Simulation summary

r2SCAN with HSE06 band edges predicts that a RhTe<sub>2</sub> contact to SiGe(100) (remark: this method failed its lab check) has an E<sub>c</sub> − E<sub>F</sub> at the interface of 0.72 eV and an E<sub>F</sub> − E<sub>v</sub> at the interface of 0.32 eV.
r2SCAN+rVV10 predicts that monoclinic HfO<sub>2</sub>(11-1) grown on CdZnTe<sub>2</sub>(100) [zincblende (110)] has a work of interfacial separation of 0.41 J m-2, a shortest nearest-neighbour distance across the interface of 1.95 angstrom and an interface dipole barrier of 0.04 eV.
r2SCAN with HSE06 band edges predicts that NbAl3 on 6H-SiC(0001) (remark: this method failed its lab check) has an E<sub>c</sub> − E<sub>F</sub> at the interface of 1.22 eV and an E<sub>F</sub> − E<sub>v</sub> at the interface of 1.69 eV.
HSE06 + spin-orbit coupling gives the MgTe<sub>0.125</sub>S<sub>0.875</sub>/Ge interface on GaAs(110) a VBO (first layer − the second layer) of -2.276 eV, a calculated E<sub>g</sub>(first layer) of 3.440 eV and a calculated E<sub>g</sub>(second layer) of 0.711 eV.
r2SCAN gives a film of Pb on a-ZrO<sub>2</sub> (remark: a learned potential made the glass; this method failed a lab check: effective work function on HfO₂) an effective workfunction Φ<sub>eff</sub> of 4.128 eV.
r2SCAN+rVV10 with HSE06 band edges predicts that P-43m Cu3NbS4(100) on Amm2 BaTiO3(100) has a VBO (film − the substrate) of 1.09 eV and a CBO (film − the substrate) of 0.15 eV.
r2SCAN+rVV10 predicts that TiRe(100) grown on AlInP<sub>2</sub>(100) [zincblende (110)] has a shortest nearest-neighbour distance across the interface of 2.36 angstrom and an interface dipole barrier of -0.26 eV.
r2SCAN+rVV10 gives Cu<sub>3</sub>Au(111) in contact with NaTaO<sub>3</sub>(120) (orthorhombic perovskite type) an equilibrium interfacial distance d<sub>0</sub> of 1.97 angstrom.